1. yttrium tantalate (YTaO₄) (P2₁, #4): SevenNet-0+D3(BJ) (machine-learned potential) (remark: without LO-TO splitting) top optical phonon 780 cm⁻¹ [observed: YTaO4 (M fergusonite (monoclinic)): highest zone-centre phonon = 825 cm⁻¹ (Raman-active modes only, Raman spectroscopy)]
2. BeHg₃Te₅Zn (Pm, #6), -3% biaxial strain in the (001) plane: HSE06 computed smallest direct gap 0.718 eV, energy relative to the unstrained cell 14.57 meV/atom, mean in-plane stress, positive in tension -2.598 GPa
3. CdMgO₅Zn₃ (P1, #1), -1.2% uniaxial strain along [010]: PET-OMAD-S (machine-learned potential) volume 12.5 Å³ per atom
4. HfZrTaS6 (R3): r²SCAN+D3(BJ) energy of formation -1.63 eV per atom
5. AlNb₄Ti₅ (P4/mmm, #123), on the lattice of Ti5W4Al: v2-sregTM density of states within about 0.2 eV of the Fermi level 1.548 states/eV per atom
6. Cl₅K₃Mn (I4/mcm, #140): r2SCAN energy of formation -2.03 eV per atom
7. Nb₄PdPt₅ (P4/mmm, #123): HSE06 density of states within about 0.2 eV of the Fermi level 0.469 states/eV per atom
8. La2SeO5 (Aem2): PBEsol (remark: doubtful: it includes the strain energy of another functional's geometry) energy of formation -2.48 eV per atom
9. BaP2HfO6 (R-3): r2SCAN hole mass (harmonic mean over directions) 0.823 m_e, shear modulus (Hill average) 40.91 GPa, Young's modulus (Hill average) 102.1 GPa, elastic constant C11 138.0 GPa, elastic constant C12 21.16 GPa
10. CN₃Zr₄ (Cmmm, #65): r2SCAN density of states within about 0.2 eV of the Fermi level 0.287 states/eV per atom
11. SSn₅Te₄ (Imm2, #44), at 2 GPa: PBEsol longest distance from S to its first shell of neighbours 2.835 Å, change in volume -4.261 %
12. TaAu2 (Immm): HSE06 computed band gap 0.00 eV
13. Mg2ZnCoF8 (P-1), +1.12% shear strain between [100] and [001]: r2SCAN net moment 0.25 μB per atom
14. InS₃Sc₃Se₃ (R3, #146): r2SCAN volume 23.1 Å³ per atom
15. NiPt₆Ru (P4/mmm, #123): HSE06 computed band gap 0.00 eV
16. GeLa₂MgO₆ (R3̄, #148), -2% biaxial strain in the (0001) plane: DD-PBE0 computed band gap 6.36 eV
17. arsenic trioxide (As₂O₃) (R3m, #160): rVV10 (remark: doubtful: it relaxed to a cell whose proportions differ from the given one's by over 8%) energy of formation -1.22 eV per atom [observed: As4O6 (monoclinic, P21/c): formation enthalpy = -313 kcal/mol (298 K)]
18. C₉H₈INO₂S (P1̄, #2), at 3 GPa: r²SCAN50+SOC computed band gap 5.70 eV
19. AgIn2AsSe2 (I-4m2): PET-OMat-S (machine-learned potential) shear modulus (Hill average) 17.33 GPa, Young's modulus (Hill average) 46.05 GPa, elastic constant C11 74.30 GPa, elastic constant C12 23.45 GPa, elastic constant C13 37.23 GPa, elastic constant C33 59.35 GPa
20. Cd4S3Te (Cmmm): PBEsol density of states within about 0.2 eV of the Fermi level 0.157 states/eV per atom
21. Fe₂Se₆Sr (P3̄1m, #162), at 1.5 GPa: PBEsol+SOC (remark: doubtful: the cells may differ in a second way, such as a distortion that only some of them made, so their differences needn't come from the stated change) density of states within about 0.2 eV of the Fermi level 0.632 states/eV per atom, largest spin moment on one atom 0.878 μB, largest orbital moment on one atom, in size 0.063 μB
22. Ag₂F₃ (P4/mmm, #123): LDA (VWN) computed band gap 0.00 eV
23. Co₄MnPd₄ (I4/mmm, #139): PBEsol+DMFT computed band gap 0.00 eV
24. W4Se5Te3 (P3m1), +2% biaxial strain in the (0001) plane, other dimensions held: r²SCAN+D3(BJ) energy relative to the unstrained cell 10.77 meV/atom, mean in-plane stress, positive in tension 3.805 GPa
25. Pb₄S₇SeZn₄ (P3m1, #156), on the lattice of Pb4Cd4S7Se: r²SCANh computed band gap 1.30 eV
26. AgAuNiSn (P3m1, #156): WC density of states within about 0.2 eV of the Fermi level 0.403 states/eV per atom, mean Fermi velocity 5.842 10⁵ m/s
27. AgMoRu₅W (Amm2, #38), +2.4% biaxial strain in the (001) plane: PBEsol (remark: doubtful: the average over energy may be far from the value at the Fermi level itself, and can even change the other way) density of states within about 0.2 eV of the Fermi level 0.816 states/eV per atom
28. As₂Co₂Ti (P3̄m1, #164): mBEEF computed band gap 0.00 eV
29. CoPt₄Ru₂Ti (P4/mmm, #123): r2SCAN (remark: not the ground state) volume 14.4 Å³ per atom
30. B2PAs (I-42d), -0.8% uniaxial strain along [001]: DD-RSH-CAM computed smallest direct gap 1.873 eV
31. CsKGa2Pb2 (P4mm): TPSS (remark: doubtful: it includes the strain energy of another functional's geometry) energy of formation -0.09 eV per atom
32. OSc₂ (I4₁/amd, #141): HSE06 computed band gap 0.00 eV